Within r2SCAN+rVV10, the (0 1 0) surface of monoclinic Sr2FeTaO6 (space group P21/c) (film 5.6 angstroms in thickness) (remark: not the ground state) is found to have a valence band maximum below the vacuum level of 3.8 eV.

The Ga_Si defect (next to 6 Co, 1 Mo and 6 Si) in rhombohedral MoCo3Si4 (space group R3) (1 out of 16) was studied in r2SCAN, where its average DOS within approximately ±0.4 eV of the Fermi level equals 0.704 states/eV per atom.